| formula | system | method | remark | result |
|---|---|---|---|---|
| the gas-phase dissociative ionization e⁻ + Ti(MeCp)I3 → Ti(MeCp)I2⁺ + I + 2 e⁻ | - | r2SCAN-D4//ωB97X-D3(BJ) | not checked against measurements | thermochemical threshold energy at 0 K 9.61 eV |
| F impurity at the Sigma 11 (113) symmetric tilt boundary about [1-10] in fcc Cu | A = 0.85 nm² per solute | RPBE | the same calculation in r2SCAN missed its lab check | segregation energy from a substitutional site in bulk Cu (negative if bound) (most stable site) -0.40 eV |
| amorphous InGaZnO4 of low density (5.53 g/cm³) | H atom (of a hydroxyl; nearest O at 0.986 and 1.96 Å; its O has Ga at 1.94 Å (which has 4 O), Zn at 2.08 Å (4 O), Zn at 2.11 Å (4 O)) at interstitial H (charge +1; as a hydroxyl; nearest metals Zn at 2.5 Å, Ga at 2.5 Å, Zn at 2.5 Å, Ga at 2.7 Å and Zn at 3.0 Å) | r²SCAN | such values missed their lab check, which had only other elements; a learned potential made the glass | quadrupole coupling C_Q of ²H 0.234 MHz; field-gradient asymmetry η 0.01 |
| (La, Al) co-substituted perovskite CaTiO₃ (4 La on Ca sites and 4 Al on Ti sites per 8 formula units) | constant-strain, single-domain values at 0 K for one stress-free quasirandom P1 structure, pseudocubic axes ordered a ≤ b ≤ c | r2SCAN+rVV10 with PBEsol's Born charges and ε∞ | this method missed its lab check; the perovskite cell's tilts and polarity may come from its cation order; r2SCAN+rVV10 overestimates undoped CaTiO3's permittivity | lowest principal static permittivity 37.2; middle principal static permittivity 46.6; highest principal static permittivity 48.6 |
| Si adatom on Mo(110) | - | rev-vdW-DF2 | - | net Bader charge on the adsorbate -0.31 e; work function change on adsorption (one adsorbate per 1.12 nm²) 0.05 eV; highest harmonic wavenumber of the adsorbate 319 cm-1 |
| non-crystalline In–Ga–Zn oxide with [In]:[Ga]:[Zn] = 4:1:1 | O atom (bonded to 1 In and 2 Ga; 1.71 Å from the defect) at an O vacancy (charge +2; the missing O was bonded to 3 In and 1 Ga; nearest metals Ga at 1.6 Å, In at 2.1 Å, In at 2.5 Å, In at 2.8 Å and In at 3.3 Å) | HSE06 on r2SCAN geometries | such values missed their lab check; a learned potential made the glass | quadrupole coupling C_Q of ¹⁷O 5.81 MHz |
| O₂ adsorbed on bare wurtzite-phase ZnO(10-10) | molecularly adsorbed at 0.75 per nm² | r2SCAN+rVV10 | - | net Bader charge on the adsorbate -0.02 e; vacuum level shift on adsorption -0.13 eV; magnitude of the adsorbate's Hirshfeld spin moment 1.94 μB |
| gas-phase reaction Si(CH3)3(NHSi(CH3)3) + SiH3NHSiH3 → Si(CH3)3(N(SiH3)2) + Si(CH3)3(NH2) | second reactant: a molecular model of an imide bridge; surface modeled: silicon nitride | ωB97X-D3(BJ) | - | activation entropy at 298 K and 1 bar (from separated reactants, singlet path) -227.2 J/(mol K); zero-point contribution to the activation enthalpy (from separated reactants, singlet path) 13.1 kJ/mol |